Simulation summary

ωB97X-D3(BJ) gives the ligand redistribution TiBr₄(g) + SiH₂Cl₂(g) → TiHBr₃(g) + SiHBrCl₂(g) a transition-state entropy at 298 K and 1 bar (relative to the separated reactants, singlet path) of -161.3 J/(mol K) and a zero-point contribution to the transition-state enthalpy (relative to the separated reactants, singlet path) of 3.7 kJ/mol.